Calculated properties

1. tetragonal GePt2SiTi2 (P-4m2, tetragonal), +2.25% shear deformation between [001] and [110]: DFT (PBEsol) lowest Γ-point phonon frequency excluding acoustic modes (imaginary reported as negative) 112.7 cm⁻¹, mean κ_lat (T = 300 K) 24.85 W/m-K, phonon thermal conductivity κph in the plane normal to c at 300 K 25.28 W/m-K, lattice thermal conductivity parallel to c (300 K) 23.98 W/m-K, isotopically pure lattice thermal conductivity κ_pure at 300 K, averaged over x, y and z 25.59 W/m-K
2. AgHgS (Cmcm): PET-OMAD-S (machine-learned potential) formation energy 0.10 eV/atom
3. tetragonal MoNbTa (I4mm, tetragonal): DFT (PBEsol) intrinsic resistivity at 300 K 9.3 micro-ohm cm
4. cubic AlRuTiW (F-43m, cubic): DFT (PBEsol) C44 92.87 GPa, direction-averaged ωp 5.342 eV, orientation-averaged ρλ product 7.012 10⁻¹⁶ Ω m², ν_VRH 0.362, longitudinal wave velocity of the polycrystalline aggregate 5.362 km s⁻¹, polycrystalline transverse sound velocity 2.495 km s⁻¹